Task: estimate the HSE result for S(O)–Si(Hf) in monoclinic HfO2 (charge +1, spin 1/2, on the O site with 4 Hf at a mean 2.20 Å, about C1 symmetry, nucleus: Hf with 6 O at 1.99 to 2.22 Å and 1 S at 2.57 Å, 2.57 Å from the atom with the most spin) (remark: this charge is never the stable one; the isotropic part lacks core polarization).
Answer: principal ¹⁷⁷Hf hyperfine value (smallest in size) -0.47 MHz, principal ¹⁷⁷Hf hyperfine value (middle in size) 0.54 MHz and principal ¹⁷⁷Hf hyperfine value (largest in size) 12.8 MHz